Zr2TiN2 in C2/m by optB88-vdW => near-Fermi-level density of states (DOS, window half-width ≈ 0.2 eV) 0.428 states/eV per atom
Hf3NbN4 in R-3m, (11-20)-oriented surface, film thickness 7.9 Å by DFT-r2SCAN => near-Fermi-level density of states (DOS, window half-width ≈ 0.2 eV) 0.513 states/eV per atom
Rh6Al2B in Fm-3m, (111)-oriented surface, film thickness 4.5 Å by DFT-PBEsol => near-Fermi-level density of states (DOS, window half-width ≈ 0.2 eV) 1.353 states/eV per atom
La8Zn in I4/mmm, (110)-oriented surface, film thickness 15.1 Å by HSEsol (remark: doubtful) => near-Fermi-level density of states (DOS, window half-width ≈ 0.2 eV) 1.048 states/eV per atom
CaMgLa2 in P4mm, (110)-oriented surface, film thickness 7.8 Å by DFT-HSE06 (remark: doubtful) => near-Fermi-level density of states (DOS, window half-width ≈ 0.2 eV) 1.128 states/eV per atom
MoNi2Zn in P4/mmm, (110)-oriented surface, film thickness 9.3 Å by DFT-r2SCAN => near-Fermi-level density of states (DOS, window half-width ≈ 0.2 eV) 0.732 states/eV per atom
Zr3Sn in Pm-3m, (111) surface, 12.7 Å film by DFT-PBEsol => near-Fermi-level density of states (DOS, window half-width ≈ 0.2 eV) 1.175 states/eV per atom
IrNi in I4_1/amd by TM => near-Fermi-level density of states (DOS, window half-width ≈ 0.2 eV) 1.111 states/eV per atom, average Fermi velocity 3.392 10⁵ m/s
Mn2Ga2Si in P-3m1, (0001)-oriented surface, film thickness 10.0 Å by r²SCAN+SOC => near-Fermi-level density of states (DOS, window half-width ≈ 0.2 eV) 0.542 states/eV per atom, largest local magnetic moment (spin contribution) 3.408 μB, maximum absolute m_orb over all atomic sites 0.027 μB
SnSi3CGe3 in Amm2, (010) surface, 20.6 Å film by BEEF-vdW (remark: doubtful: the cells may differ in a second way, such as a distortion that only some of them made, so their differences needn't come from the stated change) => near-Fermi-level density of states (DOS, window half-width ≈ 0.2 eV) 0.253 states/eV per atom
MgPd2Sb in Fm-3m, (110)-oriented surface, film thickness 6.8 Å by HSE03+SOC => near-Fermi-level density of states (DOS, window half-width ≈ 0.2 eV) 0.481 states/eV per atom
Hf2ZrTaSe8 in Pm, sheet, 1L by r²SCAN+D3(BJ) => near-Fermi-level density of states (DOS, window half-width ≈ 0.2 eV) 0.301 states/eV per atom
Ti2TaMn in P4/mmm, (110)-oriented surface, film thickness 8.4 Å by DFT-r2SCAN => near-Fermi-level density of states (DOS, window half-width ≈ 0.2 eV) 0.926 states/eV per atom
NbAu2Ag in P4/mmm, (110)-oriented surface, film thickness 6.1 Å by DFT (LDA) => near-Fermi-level density of states (DOS, window half-width ≈ 0.2 eV) 0.643 states/eV per atom
Hf2In5, (100) film, roughly 10 Å in thickness, outermost In sites occupied by Mg by DFT-PBEsol => near-Fermi-level density of states (DOS, window half-width ≈ 0.2 eV) 0.762 states/eV per atom
ZrNb2Mo in P4/mmm, (110)-oriented surface, film thickness 6.8 Å by DFT (LDA) => near-Fermi-level density of states (DOS, window half-width ≈ 0.2 eV) 1.340 states/eV per atom
scandium antimonide in P6_3/mmc by DFT-r2SCAN => near-Fermi-level density of states (DOS, window half-width ≈ 0.2 eV) 0.168 states/eV per atom
HfAgZn in P-6m2 by DFT-HSE06 => near-Fermi-level density of states (DOS, window half-width ≈ 0.2 eV) 0.455 states/eV per atom, average Fermi velocity 5.769 10⁵ m/s
tungsten digermanide in I4/mmm, (101)-oriented surface, film thickness 6.1 Å by HSEsol => near-Fermi-level density of states (DOS, window half-width ≈ 0.2 eV) 0.527 states/eV per atom
Y4C2Te in R-3m, (11-20) surface, 9.2 Å film by r²SCAN+SOC => near-Fermi-level density of states (DOS, window half-width ≈ 0.2 eV) 0.400 states/eV per atom
Nb3Ru4Cu in I4/mmm by DFT-PBEsol => near-Fermi-level density of states (DOS, window half-width ≈ 0.2 eV) 0.345 states/eV per atom, isotropic shear modulus μ (Hill approximation) 100.5 GPa, E_VRH 266.1 GPa, elastic constant C11 406.5 GPa, elastic constant C12 164.2 GPa, elastic constant C13 188.6 GPa
hR24-tungsten triboride, (10-10)-oriented surface, film thickness 4.5 Å by DFT-PBEsol => near-Fermi-level density of states (DOS, window half-width ≈ 0.2 eV) 0.364 states/eV per atom
NbW2 in P-3m1 by DFT-PBEsol => near-Fermi-level density of states (DOS, window half-width ≈ 0.2 eV) 0.441 states/eV per atom, average Fermi velocity 8.039 10⁵ m/s
cubic zirconium nitride, (001)-oriented surface, film thickness 20.5 Å by DFT-r2SCAN => near-Fermi-level density of states (DOS, window half-width ≈ 0.2 eV) 0.336 states/eV per atom